DFT results

formula  space group  system  theory  result
orthorhombic CaCu2As2  Cmme  -  HSE12  electronic DOS in a window of about ±0.4 eV centered on the Fermi energy 0.194 states/eV per atom
tetragonal MnCoGa2  P4/mmm  neutral Mn monovacancy, 32-atom simulation cell  DFT-PBEsol  electronic DOS in a window of about ±0.4 eV centered on the Fermi energy 0.589 states/eV per atom; spin polarization near the Fermi level -16.50 %; net spin magnetisation per cell 15.43 μB; maximum spin magnetic moment on a single atom 2.504 μB